[PBE] SrCaSn2O6 (space group P4/mmm) (remark: without LO-TO splitting): maximum zone-center phonon frequency (no LO-TO splitting) = 778 1/cm
[PBE+U] Ca6Y2Co4O15 (space group C2): unit-cell parameter a = 17.30 angstrom, b lattice parameter = 5.788 angstrom, unit cell dimension c = 7.615 angstrom, angle β between the conventional lattice vectors a and c = 90.20 °